Computed values

Compound & Case & Method & Remark & Result \\
\hline
O vacancy with added 2 H near the interface of SiO2 on the polar faces of 4H-SiC (model 3) & 0.8 Å into the amorphous SiO2 from interface 1, the Si face, (0001), of 4H-SiC against SiO2 & HSE06 hybrid DFT & one site in one model & total spin moment in charge state 0 0.00 Bohr magnetons \\
V_O–2F complex near the o-HfO₂(100)/a-SiO₂ interface & 0.7 Å into the orthorhombic HfO2 from interface 1 & HSE06 hybrid DFT & one site in one model & total spin moment in charge state -2 0.00 Bohr magnetons \\
V_As near the Al₂O₃/As-terminated In₀.₅Ga₀.₅As(001) interface & 9.7 Å into the In0.5Ga0.5As from interface 1, the upper As-terminated (001) face of In0.5Ga0.5As against Al2O3, at a site bonded to 2 Ga + 2 In & HSE06 hybrid DFT & one site in one model & total spin moment in charge state -1 0.00 Bohr magnetons; shortest interatomic distance across the vacant site, Ga-In, for charge state q = -1 2.85 Å \\